Calculated properties

Crystal  Case  Method  Remark  Transition level above valence band of Si (+2/+1) [eV]
complex of a regular Si–Si bond and added O close to the Si(001)–SiO2 interface (structural model 3)  distance from interface 1 into the Si: 1.6 Å  TASK  one site in one model; a metastable level in HSE06; the defect moves or rebonds away from this site; the same calculation in HSE06 missed its lab check  0.04